* Ba2MgAl2As4 (C2/m), (010) surface, 8.1 Å film: HSE calculated E$_{g}$ 0.70 eV
* L12 Al$_{3}$Ti (Pm-3m), Ge-for-Al substitution, 1 in 24: GGA-PBEsol (remark: doubtful) substitutional energy 0.39 eV
* LiNaTe (001) surface (Pnma), 8.3 Å film: r²SCAN specific surface energy 0.38 J m-2
* Sn$_{2}$CaK$_{2}$S$_{4}$ (010) surface (C2/m), 8.1 Å film: HSE calculated E$_{g}$ 1.93 eV